At the GGA-PBEsol level, a neutral vacancy on the palladium sublattice (V_Pd) in FePt₄PdP in P4/mmm (simulation box of 28 atoms) (remark: not the ground state) shows an average DOS within approximately ±0.4 eV of the Fermi level of 0.656 states/eV per atom, a DOS spin polarization near E_F of -50.04 %, a net spin magnetization integrated over the cell of 17.54 μ_B and a maximum atom-resolved spin moment of 3.370 μ_B.
According to r²SCAN, the (101) Hf₅Fe₄Zn surface in P4/mmm (12.2-Å-thick slab) has a surface energy of 2.80 J m⁻².
At the GGA-PBEsol level, Sc substituting for In in rock-salt InSe in Fm-3m (1 in 16) shows an average DOS within approximately ±0.4 eV of the Fermi level of 0.420 states/eV per atom.
At the r²SCAN level, the (100) BaAg₂SiSe₂Te₂ surface in C2 (7.3-Å-thick slab) shows an ionisation energy of 5.29 eV.
At the r²SCAN level, Mn substituting for Ta in HfTaNb6 in Amm2 (25% Mn) shows an average DOS within approximately ±0.4 eV of the Fermi level of 1.260 states/eV per atom.
According to GGA-PBEsol, Hg₂Al₃GaSe₄ in Cm (remark: doubtful) has an electron effective mass m* of 0.26 m₀.
According to GGA-PBEsol, Sr₄Zn in Pm3̄m has an average DOS within approximately ±0.4 eV of the Fermi level of 1.325 states/eV per atom.
At the r²SCAN+rVV10 level, the (112̄0) CoAuIn₃ surface in P3m1 (9.0-Å-thick slab) shows an average DOS within approximately ±0.2 eV of the Fermi level of 0.513 states/eV per atom.
According to r²SCAN, the (110) MnPtCuAl surface in F4̄3m (6.4-Å-thick slab) has a magnetization M of 1.09 Bohr magnetons per atom.
According to r²SCAN, a nitrogen-for-oxygen substitution (N_O) (4-fold site) in Ba₂Sc₂O₅ in Cm (1/20 substitution) has a net spin magnetization integrated over the cell of 1 μ_B and a maximum atom-resolved spin moment of 0.694 μ_B.
At the HSE level, SrPdP in Amm2 shows an average DOS within approximately ±0.4 eV of the Fermi level of 0.391 states/eV per atom, a G_Hill of 35.87 GPa, a Young's modulus (Voigt–Reuss–Hill average) of 93.46 GPa, a max. Γ phonon freq. (computed cell) of 307.4 cm^-1, a Poisson's ratio from the Hill-averaged bulk and shear moduli of 0.303 and a longitudinal wave speed c_L in a polycrystal of 4.736 km s⁻¹.
According to r²SCAN+D3(BJ), a sheet of WSSe in Pmma (number of layers: 4) has an ionisation energy of 5.13 eV.